Simulation summary

crystal, symmetry, functional, remark, E_form [eV/atom], observed
MoNi, P4/nmm, RPA@r²SCAN, -, 0.10, -
CsTlInNbTe4, I222, PET-OMat-S+D3(BJ) (machine-learned potential), -, -0.40, -
Ta5Nb, Cmmm, DFT-HSE06, -, -0.01, -
Ca2AuCuP2, P-6m2, LAK, doubtful: it includes the strain energy of another functional's geometry, -0.89, -
ZrCuAl2, P4/mmm, optB88-vdW, -, -0.44, -
Cs2KLaCl6, Fm-3m, DFT-PBEsol, -, -2.21, -
Ti2Si3C5, I-4m2, DFT-HSE06, -, -0.22, -
MgPd5As, P4/mmm, PBEsol+SOC, doubtful: it includes the strain energy of another functional's geometry, -0.51, -
Cs2GeCl5Br, I4mm, SCAN, -, -1.61, -
Ta2SiGe3, P3m1, optPBE-vdW, -, 0.70, -
Si2CGe, P3m1, PET-MAD-S 1.6 (machine-learned potential), -, 0.32, -
FeB-type HfSi, Pnma, DFT-r2SCAN, -, -0.85, formation enthalpy = -142.26 kJ/mol